Simulation summary

- orthorhombic lutetium scandium oxide(100) slab [Pnma, #62], d_slab = 8.4 Å: GGA-PBEsol specific surface energy 1.41 J/m2
- orthorhombic Hf3NiGe2(001) slab [Pnma, #62], d_slab = 10.2 Å: r²SCAN specific surface energy 1.93 J/m2